polar orthorhombic (Pca21) HfO2 with La on 6.25% of the cation sites and compensating vacancies on 1.56% of the O sites, (001) film at -2% biaxial strain, one quasi-random Hf30La2O63 cell, uniform polarization reversal with the polar and spacer layers swapping roles; DFT (LDA) (remark: the same calculation in r2SCAN+rVV10 missed its lab check; real films switch at far lower fields); intrinsic coercive field from the maximum slope of the switching path, forward 14.5 MV/cm; backward intrinsic coercive field (maximum-slope estimate from the switching path) 5.5 MV/cm
wz-AlN:Ca,Ti with 8.33% Ca and 8.33% Ti as percentages of all cation sites, uniform switching path through layered-hexagonal, (0001) film, ε_biax = -3%, one quasirandom Al₄₀Ca₄Ti₄N₄₈ cell; DFT-PBEsol (remark: the same calculation in r2SCAN+rVV10 missed its lab check; real films switch at far lower fields); intrinsic coercive field from the maximum slope of the switching path, forward 43.4 MV/cm; backward intrinsic coercive field (maximum-slope estimate from the switching path) 41.5 MV/cm
P-doped wurtzite AlN (4.17% anion substitution), Al₄₈P₂N₄₆ cell at zero stress, uniform ferroelectric switching through the h-BN-like structure; DFT-PBEsol (remark: the same calculation in r2SCAN+rVV10 missed its lab check; real films switch at far lower fields); intrinsic coercive field from the maximum slope of the switching path, forward 32.3 MV/cm; backward intrinsic coercive field (maximum-slope estimate from the switching path) 32.4 MV/cm
Nd-doped polar orthorhombic ZrO₂ (Pca2₁) with Nd on 6.25% of cation sites and charge-compensating vacancies on 1.56% of O sites, ε = 0% (biaxial), (111) film, Zr₃₀Nd₂O₆₃ SQS supercell, uniform P reversal, oxygen moving across the cation planes via a Pbcm structure; DFT-r2SCAN (remark: the same calculation in r2SCAN+rVV10 missed its lab check; real films switch at far lower fields); intrinsic coercive field from the maximum slope of the switching path, forward 15.4 MV/cm; backward intrinsic coercive field (maximum-slope estimate from the switching path) 14.7 MV/cm
cation–anion codoped Pca2₁ ZrO₂ (Al on 6.25% of cation sites, Cl on 3.12% of anion sites), stress-free, single Zr₃₀Al₂O₆₂Cl₂ special quasirandom structure, collective polarization reversal through the Pbcm intermediate with oxygen crossing the cation planes; DFT-r2SCAN (remark: the same calculation in r2SCAN+rVV10 missed its lab check; real films switch at far lower fields); intrinsic coercive field from the maximum slope of the switching path, forward 18.0 MV/cm; backward intrinsic coercive field (maximum-slope estimate from the switching path) 18.1 MV/cm
polar orthorhombic (Pca21) ZrO2 with La on 6.25% of the cation sites and Nb on 6.25% of the cation sites, (001) film at 0% biaxial strain, one quasi-random Zr28La2Nb2O64 cell, uniform polarization reversal with the polar and spacer layers swapping roles; DFT-PBEsol (remark: the same calculation in r2SCAN+rVV10 missed its lab check; real films switch at far lower fields); intrinsic coercive field from the maximum slope of the switching path, forward 6.2 MV/cm; backward intrinsic coercive field (maximum-slope estimate from the switching path) 6.8 MV/cm
P-doped wurtzite GaN (2.08% anion substitution), Ga₄₈PN₄₇ cell at zero stress, uniform ferroelectric switching through the h-BN-like structure; r2SCAN+rVV10 (remark: this method missed its lab check; real films switch at far lower fields); intrinsic coercive field from the maximum slope of the switching path, forward 39.2 MV/cm; backward intrinsic coercive field (maximum-slope estimate from the switching path) 38.9 MV/cm
polar orthorhombic (Pca21) ZrO2 with N on 1.56% of the anion sites and Cl on 1.56% of the anion sites, stress-free, Zr32O62NCl cell, uniform polarization reversal with oxygen crossing the cation planes, through Pbcm; r2SCAN+rVV10 (remark: this method missed its lab check; real films switch at far lower fields); intrinsic coercive field from the maximum slope of the switching path, forward 12.8 MV/cm; backward intrinsic coercive field (maximum-slope estimate from the switching path) 12.6 MV/cm